Calculated properties

bare α-Al₂O₃ (0001) substrate, surface Al atom (bonded to 3 O, and to N of the adsorbate; 0.3 Å above the adsorbate-free surface's top heavy atom) beside intact adsorbed SiH2(NMe2)2, surface coverage 0.73 nm⁻² by r2SCAN+rVV10 (remark: partly dissociated, with a bond stretched by over 18%; a bond of the surface opens) -> length of the shortest aluminum–oxygen bond 1.73 Å, max. Al-O bond distance 1.74 Å, Al–N bond length to the adsorbate 1.89 Å